DFT results

rVV10 run on orthorhombic SnTe in Pnma, two-dimensional (2D) nanosheet, thickness 1 layer finished: formation energy from the elements = -0.12 eV/atom
PET-OMAD-S (machine-learned potential) run on tetragonal In₅N₂P₂Sb in I4̄m2 finished: formation energy from the elements = 0.07 eV/atom
DFT-r2SCAN run on triclinic Al₄GaInP₆ in P1 finished: formation energy from the elements = -0.64 eV/atom
DFT-r2SCAN run on orthorhombic Fe₅Hf₆Ni in Immm finished: formation energy from the elements = -0.14 eV/atom
DFT-r2SCAN run on monoclinic Mo₂Sb₃ in C2/m finished: formation energy from the elements = 0.01 eV/atom
BEEF-vdW run on NbCu2 in P63/mmc (remark: doubtful: it includes the strain energy of another functional's geometry) finished: formation energy from the elements = 0.12 eV/atom
DFT (LDA) run on hexagonal In₂MnZr₆ in P6̄2m (remark: doubtful: it includes the strain energy of another functional's geometry) finished: formation energy from the elements = -0.26 eV/atom
mBEEF run on Ag2HgSiSe3Te in Cm (remark: doubtful: it includes the strain energy of another functional's geometry) finished: formation energy from the elements = -0.25 eV/atom
r2SCAN+D3(BJ) run on monoclinic Nb₂RhS₆ in C2/m, two-dimensional (2D) nanosheet, thickness 1 layer finished: formation energy from the elements = -0.95 eV/atom
vdW-DF2 run on hexagonal STeY₂ in P6₃/mmc (remark: doubtful: it includes the strain energy of another functional's geometry) finished: formation energy from the elements = -1.69 eV/atom
PET-OMat-S+D3(BJ) (machine-learned potential) run on tetragonal Br₅ClRb₂Sn in I4mm finished: formation energy from the elements = -1.56 eV/atom
SevenNet-l3i5 (machine-learned potential) run on orthorhombic CrMo₅P₄Zr in Amm2 finished: formation energy from the elements = -0.68 eV/atom
DFT-HSE06 run on orthorhombic SbSc₂Se in Pnma (remark: doubtful: it includes the strain energy of another functional's geometry) finished: formation energy from the elements = -1.49 eV/atom
PET-OMat-S (machine-learned potential) run on tetragonal Nb₄NiP in P4/mcc finished: formation energy from the elements = -0.45 eV/atom
r2SCAN+D3(BJ) run on orthorhombic Cd₅Sc₆Si in Cmmm finished: formation energy from the elements = -0.41 eV/atom
TM run on Pb2SrCaTe4 in P2/m finished: formation energy from the elements = -1.05 eV/atom
MACE-MPA-0 (machine-learned potential) run on orthorhombic BC₃Co₄Er₄ in Fmmm finished: formation energy from the elements = -0.32 eV/atom
DFT (LDA) run on Ca3Hf2SnN6 in C2/m (remark: doubtful: it includes the strain energy of another functional's geometry) finished: formation energy from the elements = -1.55 eV/atom
PET-OMat-S (machine-learned potential) run on rhombohedral Al₃MnS₈Zn₂ in R3̄m finished: formation energy from the elements = -0.92 eV/atom
GAM run on tetragonal GaNi₂V in P4/mmm (remark: doubtful: it includes the strain energy of another functional's geometry) finished: formation energy from the elements = -0.34 eV/atom
OFR2 run on tetragonal CuMg₂Sc₃ in P4/mmm (remark: doubtful: it includes the strain energy of another functional's geometry) finished: formation energy from the elements = -0.11 eV/atom
DFT-PBEsol run on hexagonal GaMg in P6̄m2 finished: formation energy from the elements = -0.09 eV/atom [expt.: GaMg (I41/a): formation enthalpy -21.07 kJ/mol (derived from measured fusion and liquid mixing enthalpies, fusion and mixing calorimetry)]
PET-OMat-S (machine-learned potential) run on cubic Mo₅Ta₃ in Im3̄m finished: formation energy from the elements = -0.15 eV/atom
MACE-MPA-0 (machine-learned potential) run on tetragonal Mo₃Ta₅ in P4/mmm finished: formation energy from the elements = -0.17 eV/atom